## a parallel bilayer of GaSe-type AlS sliding from AbbA BccB to AbbA CaaC stacking, sites lettered from the bottom, anions in capitals
r²SCAN+rVV10 results
remark: this method missed its lab check
shear domain wall width (Frenkel-Kontorova model): 4.75 nm

## antiparallel bilayer of Sb2Te3 sliding from AbCaB CbAcB to AbCaB AcBaC stacking, site letters run upward through the stack, cations lowercase and anions uppercase
r²SCAN+rVV10 results
remark: this method missed its lab check
shear domain wall width (Frenkel-Kontorova model): 3.64 nm

## bilayer of GaSe-type GaInSe2 (Se-Ga-In-Se from the bottom) on GaSe-type GaInSe2 (Se-In-Ga-Se from the bottom) sliding from AbbA BccB to AbbA CaaC stacking, site letters run upward through the stack, cations lowercase and anions uppercase
r²SCAN+rVV10 results
remark: this method missed its lab check
shear domain wall width (Frenkel-Kontorova model): 3.85 nm

## α-In₂Se₃-type In₂S₃ bilayer with the fourfold sides facing outward, sliding AbBcA BaCcB → AbBcA CbAaC, biaxially strained by +2%, stacking written from the bottom layer up, anion sites capitalized
rev-vdW-DF2 results
remark: the same calculation in r2SCAN+rVV10 missed its lab check
shear domain wall width (Frenkel-Kontorova model): 2.97 nm